Compound; Symmetry; Case; Theory; Result
GaIn4CuS8; #216; (111) biaxial strain, ε∥ = +2%, ε⊥ = 0; DFT (PBE); "mean NN distance 2.465 angstrom; shortest Cu–neighbor distance in the first coordination shell 2.368 angstrom; d_max from Cu to its first coordination shell 2.397 angstrom"
ZrSiO4; #5; constrained to the GeSiO4 lattice; DFT (PBE); "mean NN distance 1.706 angstrom; average of the 4 shortest interatomic distances from the Zr site 1.948 angstrom"